DFT results

* Li2O2 in P-62m, interstitial hydrogen: r²SCAN with HSE06 band edges (remark: further charges may be stable) free-to-bound emission linewidth at room temperature (electron capture in charge state 0) 0.96 eV